Computed values

compound & theory & remark & log10 of the forward rate constant in s⁻¹ (200 °C) & log10 of the forward rate constant in s⁻¹ (300 °C) & log10 of the forward rate constant in s⁻¹ (400 °C) & log10 of the backward rate constant in s⁻¹ (300 °C, per site at unit coverages) \\
\hline
reaction Co(cyclo[CCHCHCHCH])* → Co* + cyclo[CCHCHCHCH]* on Co/Si-terminated CoSi2(110) & harmonic transition-state theory on optB88-vdW//rev-vdW-DF2 & the same calculation in rev-vdW-DF2 missed its lab check on barriers; the saddle has no imaginary mode on a rigid slab & 6.8 & 7.8 & 8.6 & 6.1 \\